{"compound": "BiMgO3", "space_group": "R3", "method": "r²SCANh", "net magnetization [μB per atom]": 0.00}